DFT results

r²SCAN predicts that a germanium-for-phosphorus substitution in RbZnP [#194] (1 out of 18) has a lattice constant a of 4.085 Å, a lattice constant c of 10.92 Å, a mean distance from the doped site to its 3 nearest neighbours of 2.409 Å and a change in volume per atom of 0.723 %.
HSE06 gives a two-dimensional crystal of CuV₂F₁₂ a lattice constant a of 5.290 Å, a lattice constant b of 5.265 Å and a height between the outermost atoms of 7.078 Å.
r²SCAN gives an antimony-for-arsenic substitution (site 3 of 3) in Sr₂PdNi₃As₄ [#115] (x_Sb = 12.5%) a lattice constant a of 4.320 Å, a lattice constant c of 9.782 Å, a mean distance from the doped site to its 5 nearest neighbours of 2.640 Å and a change in volume per atom of 2.501 %.
r²SCAN gives BaCaIrGa [#160] a lattice constant a of 4.321 Å and a lattice constant c of 24.31 Å.
r²SCAN gives a scandium-for-zirconium substitution (site 2 of 2) in Lu₄Zr₃O₁₂ [#2] (1 out of 6) a lattice constant a of 6.269 Å, a lattice constant b of 6.276 Å, a lattice constant c of 6.404 Å, a mean distance from the doped site to its 6 nearest neighbours of 2.143 Å and a change in volume per atom of -0.549 %.
HSE06 predicts that a selenium-for-tellurium substitution (site 5 of 7) in Cd₄Hg₃Te₇ [#5] (1 out of 14) has a lattice constant a of 6.537 Å, a lattice constant b of 45.66 Å, a lattice constant c of 4.623 Å, a mean distance from the doped site to its 4 nearest neighbours of 2.697 Å and a change in volume per atom of -1.376 %.
r²SCAN gives an indium-for-mercury substitution in Cu₂HgSnS₂Te₂ [#42] (1 out of 4) a lattice constant a of 8.506 Å, a lattice constant b of 8.364 Å, a lattice constant c of 11.60 Å, a mean distance from the doped site to its 4 nearest neighbours of 2.665 Å and a change in volume per atom of 0.641 %.
r²SCAN predicts that Ni substituting for Cr in Y2CrFe [R3m] (1 in 7) has a lattice constant a of 3.742 Å, a lattice constant c of 22.30 Å, a mean distance from the doped site to its 3 nearest neighbours of 2.241 Å and a change in volume per atom of -0.234 %.
r²SCAN predicts that a molybdenum-for-titanium substitution in L12 TiIr₃ [#221] (1 out of 8) has a lattice constant a of 3.852 Å, a mean distance from the doped site to its 12 nearest neighbours of 2.711 Å and a change in volume per atom of 0.110 %.
r²SCAN predicts that P substituting for Se (site 3 of 3) in Y6AuSe5 [C2/m] (20% P) has a lattice constant a of 7.101 Å, a lattice constant b of 12.28 Å, a lattice constant c of 7.057 Å, a mean distance from the doped site to its 6 nearest neighbours of 2.815 Å and a change in volume per atom of -1.585 %.
r²SCAN gives a selenium-for-arsenic substitution (site 5 of 5) in ordered InP₀.₁₂₅As₀.₈₇₅ [#25] (1 out of 14) a lattice constant a of 4.320 Å, a lattice constant b of 8.658 Å, a lattice constant c of 12.19 Å, a mean distance from the doped site to its 4 nearest neighbours of 2.753 Å and a change in volume per atom of 1.274 %.
PBEsol gives VPt5Ni6 [Immm] a lattice constant a of 3.735 Å, a lattice constant b of 7.137 Å, a lattice constant c of 11.29 Å, a density of 15.21 g/cm³, a mean distance to the nearest neighbour of 2.552 Å and a shortest distance between two atoms of 2.509 Å.
r²SCAN gives a carbon-for-nitrogen substitution (next to 4 Ga) in ordered Ga₀.₈Al₀.₂N [#44] (1 out of 25) a lattice constant a of 3.163 Å, a lattice constant b of 15.86 Å, a lattice constant c of 4.478 Å, a mean distance from the doped site to its 4 nearest neighbours of 1.952 Å and a change in volume per atom of 0.475 %.
HSE06 predicts that an iron-for-cobalt substitution in tetragonal dimagnesium cobalt pentahydride (1 out of 8) has a lattice constant a of 4.413 Å, a lattice constant c of 6.477 Å, a mean distance from the doped site to its 5 nearest neighbours of 1.572 Å and a change in volume per atom of 0.176 %.
PBEsol predicts that AuSnSb [#61] has a lattice constant a of 6.666 Å, a lattice constant b of 6.754 Å, a lattice constant c of 13.18 Å, a density of 9.797 g/cm³, a mean distance to the nearest neighbour of 2.721 Å and a mean distance from Au to its 6 nearest neighbours of 2.743 Å.
r²SCAN gives Ge substituting for Si in LaRu2Si2N [I4/mmm] (5.56% Ge) a lattice constant a of 4.102 Å, a lattice constant c of 11.48 Å, a mean distance from the doped site to its nearest neighbour of 1.855 Å and a change in volume per atom of 0.439 %.
r²SCAN gives Ga₂Al₂B₃As₇ [#119] a lattice constant a of 3.707 Å and a lattice constant c of 38.08 Å.
r²SCAN gives Ir substituting for Co in B2 CoFe [Pm-3m] (1 in 16) a lattice constant a of 2.852 Å, a mean distance from the doped site to its 8 nearest neighbours of 2.525 Å and a change in volume per atom of 1.469 %.
r²SCAN gives Ta2VMn3 [P63/mmc] (remark: doubtful) a lattice constant a of 4.994 Å, a lattice constant c of 7.807 Å, a density of 11.38 g/cm³, a mean distance to the nearest neighbour of 2.564 Å and a mean distance from Mn to its 12 nearest neighbours of 2.675 Å.
r²SCAN predicts that Hf₅Si₃ [#193] has a lattice constant a of 7.858 Å and a lattice constant c of 5.488 Å. Experimentally, it has a = 7.888, c = 5.557 Å (D8_8 hexagonal).
r²SCAN predicts that a gallium-for-zinc substitution (site 1 of 2) in ordered Mg₀.₂₅Cd₀.₂₅Zn₀.₅Te [#82] (1 out of 8) has a lattice constant a of 6.357 Å, a lattice constant c of 12.60 Å, a mean distance from the doped site to its 4 nearest neighbours of 2.795 Å and a change in volume per atom of 1.256 %.
r²SCAN predicts that Cd substituting for In in Y2ScInN4 [Pmm2] (1 in 4) has a lattice constant a of 3.359 Å, a lattice constant b of 4.797 Å, a lattice constant c of 6.647 Å, a mean distance from the doped site to its 6 nearest neighbours of 2.423 Å and a change in volume per atom of 0.269 %.
r²SCAN gives Zn substituting for Pd (4-fold site) in LaPd2Al2 [P4/nmm] (1 in 16) a lattice constant a of 4.418 Å, a lattice constant c of 10.12 Å, a mean distance from the doped site to its 4 nearest neighbours of 2.538 Å and a change in volume per atom of 0.046 %.
r²SCAN gives HfTiSb [#129] a lattice constant a of 3.918 Å and a lattice constant c of 7.846 Å.